{"compound": "PdTi6Ge", "space_group": "Pm-3", "method": "DFT (r2SCAN)", "shear modulus μ [GPa]": 62, "E [GPa]": 162}
{"compound": "CsNaLi6Si8O20", "space_group": "P-1", "method": "r2SCAN+rVV10", "shear modulus μ [GPa]": 31, "E [GPa]": 73}